With r2SCAN, we obtain for Ru in place of Al at the Σ = 5 (310) symmetric tilt grain boundary (tilt axis [001]) in θ-CuAl2 (replacing Al at the most compressed boundary site, coverage of one solute atom per 0.91 nm²) (remark: not checked against measurements) a ΔE_seg from a substitutional site in bulk CuAl2 (negative = attractive) of -0.43 eV.